Compound  Space group  System  Theory  Remark  Result
pristine Ru(0001)  -  surface Ru atom (bonded to 9 Ru, and to C of the adsorbate; 0.1 Å above the adsorbate-free surface's top heavy atom; one of 2 alike) beside intact adsorbed W(CO)6, coverage = 0.99/nm2  RPBE ΔSCF on r2SCAN+rVV10 geometries  its lab check passed, but had no case like this; at best metastable, as a reacted form is lower  binding energy of the Ru 3d5/2 photoemission line (zero at the Fermi level, calibrated using one measured line) 279.70 eV; Ru 3d5/2 chemical shift referenced to the substrate's own Ru 3d5/2 line -0.30 eV
C vacancy near the interface of SiO2 on 4H-SiC(1-100)  -  5.6 Å into the 4H-SiC from interface 1, at a site bonded to 4 Si, Fermi level at the VBM of 4H-SiC, against graphite  DFT-r2SCAN  one site in one model; not converged with the cell's size; an unsure charge correction; not checked against measurements  ΔHf (q = -2) 8.51 eV; ΔHf (q = -3) 10.55 eV; ΔHf (q = -4) 12.82 eV
non-crystalline TiO2 with 4.1 surface OH groups per square nanometer  -  reaction O-H* + Ti(NMe2)4 → O-Ti(NMe2)3* + HNMe2 (Ti(NMe2)4 = tetrakis(dimethylamido)titanium) at a full inhibitor layer of acetic acid (bound by AcOH + OH* → C2H3O2* + H2O; 4.1 per nm²), less one molecule per cell,, surface cell area 1.46 nm², p = 10 Pa  transition-state theory on HSE06-D3(BJ)//r2SCAN+rVV10  not checked against measurements; from a constrained structure, not a true saddle; one patch of a glass that a learned potential made; with estimated vibrations  log10 of the site-normalized net reaction rate in s⁻¹ at 150 °C, with competing channels neglected 1.0; log10 of the site-normalized net reaction rate in s⁻¹ at 250 °C, with competing channels neglected -0.6; log10 of the site-normalized net reaction rate in s⁻¹ at 350 °C, with competing channels neglected -1.7
Ca-Hf co-doped wurtzite AlN with 16.7% Ca and 16.7% Hf on the cation sites  -  (0001) film, equibiaxial strain +1%, one SQS realization, cell contents Al32Ca8Hf8N48  DFT-PBEsol  not checked against measurements  longitudinal bulk acoustic wave velocity along the c axis, open circuit 6.93 km s⁻¹
single oxygen vacancy with 2 extra H near the amorphous SiO2/amorphous InGaZnO4 heterointerface (model 2)  -  a-InGaZnO4 side of interface 1, d = 6.6 Å  DFT-HSE06  one site in one model; the passivant doesn't stay bonded at the defect  net spin moment, q = +4 0.00 μ_B
the aqueous cleavage of the Si-O bond of Si(OSi(OH)3)2F-OSi(OH)3 (a cluster model of SiO2) by F⁻  -  3 further explicit waters, etchant at 1 mol/L, associative path  ωB97M-V/C-PCM//B3LYP-D4  this method missed its lab check; in ωB97M-V/SMD it lies below a neighboring minimum, so is no barrier from that side  Gibbs free energy change at 25 °C from the separated reactants to transition state 1 (Si-F bond-forming step) 10.4 kJ/mol
gas-phase reaction Al(CH3CH(CH3)O)(CH3)2 + cyclo[OSiH2OSiH2OSiH2OSiH2] → Al(OSiH2OSiH2OSiH2OSiH2OCH(CH3)2)(CH3)2  -  second reactant: a molecular model of a siloxane ring of four Si; surface modeled: silica  ωB97X-D3(BJ)  the new group bends back onto the metal, which a surface may not allow; the bond is only partly broken in the product  Al···O separation in the product after cleavage of this bond 1.95 Å; product Mayer bond order for the broken aluminum–oxygen bond 0.45; new Al–O bond length in the product 1.77 Å; MBO of the newly formed Al–O bond in the product 0.83; new Si–O bond length in the product 1.70 Å; MBO of the newly formed Si–O bond in the product 0.90
amorphous Si3N4  -  reaction Si-N + HF → Si-F + H-N of one molecule with one Si-N bond, at one 1.74 Å bond picked as typical, with the attacked Si bonded to 4 N, and the leaving N to 3 Si at angles of 93° and 145° to the bond  r2SCAN+rVV10  a learned potential made the glass; the molecule splits at another bond first; the attacked bond doesn't fully break  ZPE correction to ΔE_rxn (relative to the separated gas molecule and glass) 0.13 eV
CCCC adsorbed on Ir(211)  -  -  rev-vdW-DF2  this method missed its lab check  E_form using CH4 gas and H2 gas as references 5.88 eV
Si dangling bond back-bonded to three Si atoms near the interface of a Si(001)/SiO2/La-doped HfO2 stack  -  at a depth of 0.7 Å in Si, measured from interface 1 between its upper (001) face and SiO2  DFT-r2SCAN  one site in one model; the same calculation in HSE06 failed its lab check  effective correlation energy U_eff at charge state 0 0.74 eV
solid Al(C3H9As)Br3 (C3H9As has SMILES C[As](C)C)  -  hypothetical molecular crystal isostructural with its gallium counterpart, space group P21/m, 2 formula units per primitive cell  r2SCAN+rVV10//rev-vdW-DF2  the same calculation in rev-vdW-DF2 missed its lab check on differences between like compounds; melting and decomposition are ignored  base-10 logarithm of the vapor pressure in Pa at 25 °C -1.9; base-10 logarithm of the vapor pressure in Pa at 75 °C 0.6; base-10 logarithm of the vapor pressure in Pa at 125 °C 2.5; base-10 logarithm of the vapor pressure in Pa at 175 °C 3.9; sublimation temperature at 1 Torr vapor pressure 387 K
clean monoclinic WO3(001)  -  ordered monolayer of the alcohol C18H38O (R-OH → RO* + H*, R = octadecyl, H* on a surface anion), areal density 3.69 nm⁻², 2-molecule supercell  BEEF-vdW on rev-vdW-DF2 geometries  not checked against measurements; protons moved, so the layer isn't quite the equation's product  SAM formation energy per molecule vs the unfunctionalized surface and gas-phase precursor (negative if exothermic) -2.01 eV
rutile TiO2 with 4 interstitial H and 1 Ti vacancy in 8 formula units  -  lowest-energy config. found, stress = 0, SG P1, ideal rutile axes, a ≤ b  PBEsol on r2SCAN+rVV10 geometries  not checked against measurements  mean Ti Born charge Z* parallel to a 5.63 e; average Ti Born charge Z* parallel to b 5.63 e; average Born effective charge of Ti along the c axis 6.69 e; mean O Born charge Z* parallel to a -2.65 e; average O Born charge Z* parallel to b -2.66 e; average Born effective charge of O along the c axis -3.09 e
methylated amorphous SiO2 (a model of SiOCH), with 2.8 Si-CH3 and 1.4 OH per nm², carrying the product of O-H* + Ru(EtCp)(dmpd) → O-Ru(EtCp)* + Hdmpd  -  reaction Ru(EtCp)* + H2 → RuH* + EtCpH, lateral cell area: 1.45 nm²  r2SCAN+rVV10  not checked against measurements; a structure isn't fully relaxed; one patch of a glass that a learned potential made; the precursor's own reaction is doubtful; the slab may have a lower form  E(separated products) − E(separated reactants) 3.70 eV
the aqueous oxidation of the Ge-Si bond of GeH2(SiH3)-SiH3 (a cluster model of SiGe) by H2SO5  -  3 further explicit waters, etchant at 1 mol/L, its parts already together, one-step oxidation  r2SCAN-D4/SMD//B3LYP-D4  this method missed its lab check  G(reactant complex) − G(separated reactants) at 25 °C 32.0 kJ/mol; Gibbs energy of the transition state relative to the separated reactants (Ge-O forms, Si-O forms, Ge-Si breaks, O-O breaks and 2 H transfers, 25 °C) 78.2 kJ/mol; ΔG(separated reactants → product complex) at 25 °C -401.4 kJ/mol
Sc3Ni4Si4  Immm  r2SCAN structure, axes a < b < c  DFT-HSE06  -  ballistic conductance per unit area across the (111) plane 0.313 ×10¹⁵ S/m²
the gas-phase reaction MoH2Cp2 + cyclo[OSiH2OSiH2OSiH2OSiH2] → MoH(OSiH2OSiH2OSiH2OSiH3)Cp2  -  second reactant: a molecular model of a siloxane ring of four Si; surface modeled: silica  PBE0-D3(BJ)//ωB97X-D3(BJ)  not checked against measurements  enthalpy change of the reaction at 298 K 90.5 kJ/mol
the aqueous equilibrium [CoCl2(H2O)4] ⇌ [CoCl2(OH)(H2O)2]⁻ + H2O + H⁺  -  -  PBE0-D3(BJ)/SMD//B3LYP-D4 with 12 explicit outer waters  the same calculation in ωB97M-V/SMD missed its lab check; the method's mean absolute error on like measurements is 2.2 log units  acid dissociation constant (pKa) at 25 °C 6.5
a-InGaZnO4 at a low density of 4.75 g/cm³  -  O atom (bonded to 2 In, 1 Ga and 1 Zn at 1.87 to 2.39 Å), no defects, quench #7  LAK on r2SCAN geometries  such values missed their lab check; a learned potential made the glass  ¹⁷O QCC (C_Q) 4.04 MHz
an isolated pair of neutral Ru and Tl atoms  -  lowest electronic state found, relative to the separate atoms  scalar-relativistic ωB97M-V  not checked against measurements; lacks spin-orbit coupling, which matters here  pair interaction energy at an interatomic distance of 1.1 Å 186.5 eV; pair interaction energy at an interatomic distance of 1.2 Å 122.3 eV; pair interaction energy at an interatomic distance of 1.3 Å 80.54 eV; pair interaction energy at an interatomic distance of 1.4 Å 53.04 eV; pair interaction energy at an interatomic distance of 1.5 Å 34.76 eV; pair interaction energy at an interatomic distance of 1.6 Å 22.51 eV
gaseous MoOCl(NMe2)⁻  -  doublet, anion of: chloro(dimethylamido)oxomolybdenum  ωB97X-D3(BJ)  -  vibrational zero-point energy 2.307 eV
bare W(110) surface  -  reaction HfI4 → HfI3* + I* at a full inhibitor layer of aniline (bound by aniline → C6H6N* + ½ H2; 2.0 per nm²), less one molecule per cell,, surface cell area 1.48 nm², p = 10 Pa  transition-state theory on r2SCAN+rVV10  not checked against measurements; from a constrained structure, not a true saddle; the product can fall back, so it assumes a further step that takes 1 s; with estimated vibrations  log10 of the site-normalized net reaction rate in s⁻¹ at 150 °C, with competing channels neglected 2.6; log10 of the site-normalized net reaction rate in s⁻¹ at 250 °C, with competing channels neglected 2.2; log10 of the site-normalized net reaction rate in s⁻¹ at 350 °C, with competing channels neglected 2.0
dissociation of cyclo[CCHCHCHCH]* into cyclo[CCCHCHCH]* and H* on the Si-terminated PtSi(011) surface (axes b < a < c)  -  -  RPBE//rev-vdW-DF2  -  forward barrier Ea,fwd, referenced to the adsorbed reactant 1.26 eV
reaction Rh(acac)* + H* → Rh* + Hacac* on Rh(111)  -  Hacac: acetylacetone (enol), acac: acetylacetonate  harmonic transition-state theory on optB88-vdW//rev-vdW-DF2  the same calculation in rev-vdW-DF2 missed its lab check on barriers; the saddle is only one stage's, and another may be higher; DFT didn't follow the whole path  log10(kf/s⁻¹) at 200 °C, per site at unit coverages 1.1; log10(kf/s⁻¹) at 300 °C, per site at unit coverages 3.1; log10(kf/s⁻¹) at 400 °C, per site at unit coverages 4.6; lg(k_rev/s⁻¹) at 300 °C, site-normalised, unit coverages 8.5